Computed values

[DFT (LDA)] 4H-ZnS (P63mc), started as P63mc (form 2) (remark: doubtful: it includes the strain energy of another functional's geometry): formation energy per atom = -0.90 eV per atom [measured: ZnS (sphalerite, F-43m): formation enthalpy = -202.9 kJ/mol (298 K)]
[DFT-PBEsol] CdCoS2 (R3m): formation energy per atom = -0.31 eV per atom